formula	system	method	remark	surface energy σ [J/m²]
wolframite-type NiMoO<sub>4</sub>(0 0 1) surface	film thickness 7.3 Å	GGA-PBEsol	not the ground state	1.21